Computed values

| Crystal | Case | Functional | Remark | Energy relative to the mean of the two neighbouring charge states (positive if this form is never stable) [eV] |
|---|---|---|---|---|
| non-crystalline Ga-Zn oxide of metal composition Ga:Zn = 1:2 | O vacancy (charge +1; the missing O was bonded to 2 Ga and 1 Zn; nearest metals Zn at 1.4 Å, Ga at 2.1 Å, Ga at 2.5 Å, Ga at 2.7 Å and Ga at 3.3 Å) | HSE06 | not checked against measurements; a learned potential made the glass | 1.13 |